Formula, Case, Functional, Remark, Result
amorphous SiO2 with 4.1 OH per nm², "HfI4 adsorbed on a full inhibitor layer of bis(dimethylamino)dimethylsilane (bound by SiMe2(NMe2)2 + H* → SiC4H12N* + C2H7N; 2.1 per nm²), 1.45 nm² cell, gas at 10 Pa", transition-state theory on HSE06-D3(BJ)//r2SCAN+rVV10, not checked against measurements; one patch of a glass that a learned potential made; the slab has a lower form; with estimated vibrations, "log10 of the equilibrium fractional coverage by the intact molecule at 250 °C, ignoring reactions -5.4"
clean ruthenium (0001) surface, "1-octanethiol adsorbed, A = 1.57 nm², P = 10 Pa", transition-state theory on rev-vdW-DF2//r2SCAN+rVV10, this method missed its lab check on desorption; crowded by its periodic images, "log10 of the equilibrium fractional coverage by the intact molecule at 250 °C, ignoring reactions 0.0"
amorphous HfO2 with 6.7 OH/nm², "H2O adsorbed on a full inhibitor layer of butylphosphonic acid (bound by BuPO3H2 + OH* → PC4H10O3* + H2O; 3.3 per nm²), A = 1.19 nm², P = 10 Pa", transition-state theory on ωB97M-V//r2SCAN+rVV10, r2SCAN+rVV10 missed its lab check on layers' densities and losses; includes a rearrangement of the surface; one patch of a glass that a learned potential made, "log10 of the equilibrium fractional coverage by the intact molecule at 250 °C, ignoring reactions -5.2"
clean tungsten (110) surface, "HfCl4 adsorbed on a full inhibitor layer of CF3COOH (bound by CF3COOH → C2OF3* + O* + ½ H2; 3.4 per nm²), A = 1.48 nm², P = 10 Pa", transition-state theory on optB88-vdW//r2SCAN+rVV10, not checked against measurements; with estimated vibrations, "log10 of the equilibrium fractional coverage by the intact molecule at 250 °C, ignoring reactions -3.7"
pristine (100) surface of TiN, "CF3COOH adsorbed, A = 1.16 nm², P = 10 Pa", transition-state theory on rev-vdW-DF2//r2SCAN+rVV10, not checked against measurements, "log10 of the equilibrium fractional coverage by the intact molecule at 250 °C, ignoring reactions -2.3"
(0001) face of beta-Si3N4 carrying 6.0 silicon-hydrogen bonds and 6.0 NH groups per square nanometre, "RuO4 adsorbed, A = 1.50 nm², P = 10 Pa", transition-state theory on HSE06-D3(BJ)//r2SCAN+rVV10, not checked against measurements; an electron probably moves on adsorption, "log10 of the equilibrium fractional coverage by the intact molecule at 250 °C, ignoring reactions -6.8"
clean molybdenum (110) surface, "MoO2Cl2 adsorbed on a full inhibitor layer of methanesulfonic acid (bound by MeSO3H → CH3SO3* + ½ H2; 5.9 per nm²), A = 1.54 nm², P = 10 Pa", transition-state theory on optB88-vdW//r2SCAN+rVV10, not checked against measurements; with estimated vibrations, "log10 of the equilibrium fractional coverage by the intact molecule at 400 °C, ignoring reactions -7.7"
"Al2O3 (amorphous, bare surface)", "MoOCl4 adsorbed, A = 1.11 nm², P = 10 Pa", transition-state theory on rev-vdW-DF2//r2SCAN+rVV10, this method missed its lab check on desorption; one patch of a glass that a learned potential made; the adsorbed molecule has a nearly broken bond, "log10 of the equilibrium fractional coverage by the intact molecule at 250 °C, ignoring reactions 0.0"